Simulation summary

DFT (r2SCAN) run on BaGaGe in P63/mmc finished: lightness in the CIE L*a*b* color space = 71, a* (CIELAB colour) = 1, CIELAB yellow-blue coordinate b* = 2, chroma (C*ab) = 3
DFT (r2SCAN) run on WCrAl2 in P4mm finished: lightness in the CIE L*a*b* color space = 77, a* (CIELAB colour) = -1, CIELAB yellow-blue coordinate b* = -6, chroma (C*ab) = 6
DFT (r2SCAN) run on Nb3Mo3B4 in Amm2 finished: lightness in the CIE L*a*b* color space = 79, a* (CIELAB colour) = -1, CIELAB yellow-blue coordinate b* = 1, chroma (C*ab) = 1
DFT (r2SCAN) run on BaZr5N7 in Cmcm finished: lightness in the CIE L*a*b* color space = 55, a* (CIELAB colour) = -2, CIELAB yellow-blue coordinate b* = -11, chroma (C*ab) = 11
DFT (r2SCAN) run on Fe2NiAl4 in I4/mmm finished: lightness in the CIE L*a*b* color space = 80, a* (CIELAB colour) = 2, CIELAB yellow-blue coordinate b* = 7, chroma (C*ab) = 8
DFT (r2SCAN) run on Ta2VRh in P4/mmm finished: lightness in the CIE L*a*b* color space = 82, a* (CIELAB colour) = -2, CIELAB yellow-blue coordinate b* = 8, chroma (C*ab) = 8
DFT (r2SCAN) run on La3Ag2Ga in P4/mmm finished: lightness in the CIE L*a*b* color space = 79, a* (CIELAB colour) = 0.00, CIELAB yellow-blue coordinate b* = 4, chroma (C*ab) = 4
r2SCAN+rVV10 run on Cs2InSbI6 in R-3 finished: lightness in the CIE L*a*b* color space = 62, a* (CIELAB colour) = 23, CIELAB yellow-blue coordinate b* = 18, chroma (C*ab) = 29
DFT (r2SCAN) run on La6CoIn2C in R-3 finished: lightness in the CIE L*a*b* color space = 78, a* (CIELAB colour) = -2, CIELAB yellow-blue coordinate b* = 1, chroma (C*ab) = 2
DFT (r2SCAN) run on Pt2Cu9Au in P4/mmm finished: lightness in the CIE L*a*b* color space = 84, a* (CIELAB colour) = 1, CIELAB yellow-blue coordinate b* = 5, chroma (C*ab) = 5
DFT (r2SCAN) run on Ir2CuSi in Fm-3m finished: lightness in the CIE L*a*b* color space = 76, a* (CIELAB colour) = -1, CIELAB yellow-blue coordinate b* = 0.00, chroma (C*ab) = 1
DFT (r2SCAN) run on Y4PdGa12 in Im-3m finished: lightness in the CIE L*a*b* color space = 83, a* (CIELAB colour) = 0.00, CIELAB yellow-blue coordinate b* = -2, chroma (C*ab) = 2
DFT (r2SCAN) run on Sr5Rh3 in P6_3/mcm finished: lightness in the CIE L*a*b* color space = 73, a* (CIELAB colour) = 0.00, CIELAB yellow-blue coordinate b* = -1, chroma (C*ab) = 1
DFT (r2SCAN) run on Pd2Cu5Ag in I4/mmm finished: lightness in the CIE L*a*b* color space = 83, a* (CIELAB colour) = 2, CIELAB yellow-blue coordinate b* = 6, chroma (C*ab) = 6
DFT (r2SCAN) run on Ba2PdAg2 in C2/m finished: lightness in the CIE L*a*b* color space = 72, a* (CIELAB colour) = 3, CIELAB yellow-blue coordinate b* = 4, chroma (C*ab) = 5
DFT (r2SCAN) run on Nb4CP2 in P-62m finished: lightness in the CIE L*a*b* color space = 79, a* (CIELAB colour) = 0.00, CIELAB yellow-blue coordinate b* = 3, chroma (C*ab) = 3
DFT (r2SCAN) run on V2Mn3Ga in Cmmm finished: lightness in the CIE L*a*b* color space = 76, a* (CIELAB colour) = -1, CIELAB yellow-blue coordinate b* = -1, chroma (C*ab) = 1
DFT (r2SCAN) run on skutterudite rhodium triarsenide finished: lightness in the CIE L*a*b* color space = 76, a* (CIELAB colour) = 0.00, CIELAB yellow-blue coordinate b* = -3, chroma (C*ab) = 3
DFT (r2SCAN) run on Sc4BSeS2 in I-4m2 finished: lightness in the CIE L*a*b* color space = 64, a* (CIELAB colour) = -2, CIELAB yellow-blue coordinate b* = 1, chroma (C*ab) = 2
DFT (r2SCAN) run on CaLaAu2 in Fm-3m finished: lightness in the CIE L*a*b* color space = 82, a* (CIELAB colour) = -6, CIELAB yellow-blue coordinate b* = 41, chroma (C*ab) = 42
DFT (r2SCAN) run on MoAl5 in R-3c finished: lightness in the CIE L*a*b* color space = 78, a* (CIELAB colour) = 1, CIELAB yellow-blue coordinate b* = 1, chroma (C*ab) = 1
DFT (r2SCAN) run on Mg5Ir6Sn in Cmmm finished: lightness in the CIE L*a*b* color space = 76, a* (CIELAB colour) = -3, CIELAB yellow-blue coordinate b* = 2, chroma (C*ab) = 4
DFT (r2SCAN) run on La2PdAl10 in I4/mmm finished: lightness in the CIE L*a*b* color space = 82, a* (CIELAB colour) = 1, CIELAB yellow-blue coordinate b* = 1, chroma (C*ab) = 2
DFT (r2SCAN) run on Y2Cu2B2CN in P4mm finished: lightness in the CIE L*a*b* color space = 73, a* (CIELAB colour) = 7, CIELAB yellow-blue coordinate b* = 11, chroma (C*ab) = 13
DFT (r2SCAN) run on NbCoRuGa in F-43m finished: lightness in the CIE L*a*b* color space = 76, a* (CIELAB colour) = -2, CIELAB yellow-blue coordinate b* = -5, chroma (C*ab) = 5
DFT (r2SCAN) run on CrRuGa in I4mm finished: lightness in the CIE L*a*b* color space = 79, a* (CIELAB colour) = 1, CIELAB yellow-blue coordinate b* = 1, chroma (C*ab) = 1
DFT (r2SCAN) run on LaZnSi in Pmmm finished: lightness in the CIE L*a*b* color space = 73, a* (CIELAB colour) = 0.00, CIELAB yellow-blue coordinate b* = 0.00, chroma (C*ab) = 0.00
DFT (r2SCAN) run on Zr6AgIn5 in Cmmm finished: lightness in the CIE L*a*b* color space = 73, a* (CIELAB colour) = 1, CIELAB yellow-blue coordinate b* = 0.00, chroma (C*ab) = 1
DFT (r2SCAN) run on ZrTa2N4 in Cmcm finished: lightness in the CIE L*a*b* color space = 62, a* (CIELAB colour) = 3, CIELAB yellow-blue coordinate b* = 14, chroma (C*ab) = 14
DFT (r2SCAN) run on HfCo6P4 in P-6m2 finished: lightness in the CIE L*a*b* color space = 76, a* (CIELAB colour) = 0.00, CIELAB yellow-blue coordinate b* = 2, chroma (C*ab) = 2
DFT (r2SCAN) run on Hf2ZrNbN in P4/mmm finished: lightness in the CIE L*a*b* color space = 78, a* (CIELAB colour) = 2, CIELAB yellow-blue coordinate b* = 5, chroma (C*ab) = 5
DFT (r2SCAN) run on BiHfGe2O8 in I-4m2 finished: lightness in the CIE L*a*b* color space = 45, a* (CIELAB colour) = -1, CIELAB yellow-blue coordinate b* = 3, chroma (C*ab) = 3